DFT results

r2SCAN+U+rVV10 predicts that the O6Ti2V(210) surface in P4_2/mnm, tetragonal (remark: may be polar) has an E_surf of 1.21 J/m2.
r2SCAN+U gives Ca3O13Sr2V3 in P2_1/m, monoclinic a calculated density of 3.56 g/cm3 and a ΔE vs. competing phases of 33 meV atom⁻¹.
HSE06 gives CdMgO5Zn3 in Pna2_1, orthorhombic a ΔHf of -1.66 eV/atom.
HSE06 gives AgCrK7O48Te7V8 in P3, trigonal a computed energy band gap of 2.38 eV.
r2SCAN+rVV10 gives the Cd5Cs4MgTe8(010) surface in I222, orthorhombic an E_surf of 0.34 J/m2.
r2SCAN+rVV10 predicts that NaHf8Cu4Si8As4Te2Se2Cl in I4/mmm has a ΔHf of -0.84 eV/atom.
r2SCAN gives Fe2Ge in P-3m1 an atomic volume of 13.1 A^3/atom.
r2SCAN predicts that CsY2InSe4 in Pm has a G-modulus of 16 GPa and an E-modulus of 40 GPa.
r2SCAN+rVV10 gives Ag2BaS4Si in I222, orthorhombic an atomic volume of 22.6 A^3/atom.
r2SCAN, with faces that a learned potential relaxed and DFT didn't predicts that BiNSc3 in Cmcm, orthorhombic has a formation energy of a 5 nm nanoparticle from MLIP-relaxed slabs (no DFT relaxation) of -1.039 eV/atom.
r2SCAN+rVV10 gives α-Al4C4Si a total magnetic moment per atom of 0.00 μB per atom.
r2SCAN+rVV10 predicts that HgSn12Se24 in R-3 has a G-modulus of 14 GPa and an E-modulus of 37 GPa.
r2SCAN+rVV10 gives Ba20CsO20 in Fmmm, orthorhombic a G-modulus of 12 GPa and an E-modulus of 30 GPa.
r2SCAN+rVV10 gives Mo3S5Te in Cmc2_1, orthorhombic a K0 of 51 GPa.
HSE06 predicts that HfNb3O13Pb3Tl in R3, rhombohedral has a computed energy band gap of 2.77 eV.
r2SCAN predicts that MoFeP in Pnma has a ΔHf of -0.46 eV/atom.